compound; symmetry; system; theory; remark; result
ScSbTe; I4/mmm, tetragonal; (1 0 0) surface, 10.3 Å film; HSE06; doubtful; electron work function 4.65 eV
Hf4CoBi2; I4/mcm, tetragonal; (1 0 1) surface, 11.5 Å film; r2SCAN+rVV10; -; specific surface energy 1.81 J/m²
Zr2Ti2CrN5; R3m, rhombohedral; -; r2SCAN; -; "unit-cell edge length a 3.097 angstrom; c lattice constant 37.54 angstrom"
ordered RhIn0.2Al0.8; P4/mmm, tetragonal; (1 1 0) surface, 8.4 Å film; vdW-DF3-opt2; doubtful: it includes the strain energy of another functional's geometry; specific surface energy 2.01 J/m²
Sc2IrNi3; R-3m, rhombohedral; neutral point defect Va_Ir, 24-atom cell, from the pure elements; PBEsol; -; formation energy 3.14 eV
Ag2HfCl6; P-31m, trigonal; 2D sheet, 1 layer; mTASK; -; EA 3.16 eV
Zr6RuS; P-1; -; PBEsol+SOC; doubtful: it includes the strain energy of another functional's geometry; E_form -0.48 eV per atom
Zr3CoSi3; C2/m, monoclinic; neutral point defect Va_Zr (10-fold site), 42-atom cell, from the pure elements; PBEsol; -; formation energy 3.92 eV
Ti2InN; P6_3/mmc, hexagonal; -; r2SCAN+SOC; -; mean density of states in a window of roughly ±0.4 eV centred on EF 0.513 states/eV per atom
GdAu2Si2; I4/mmm, tetragonal; (1 0 0) surface, 6.3 Å film; HSE06; -; calculated bandgap 0.00 eV
RuCo2Ni; P-6m2, hexagonal; -; r2SCAN; -; E_form 0.14 eV per atom
ordered Zr2Ge0.5Si0.5; P4/mcc, tetragonal; -; PBEsol; -; compression modulus 132 GPa